Compound, Case, Theory, Remark, Adsorption energy E_ads (negative = exothermic) [eV]
thiophene adsorbed on amorphous SiO2 with 2.1 OSiMe3 and 2.1 OH per nm², "coverage 0.69 per nm², intact", ωB97M-V//r2SCAN+rVV10, "not checked against measurements; one small patch, and a learned potential made the glass; the surface is metastable, as it has a lower form", -0.54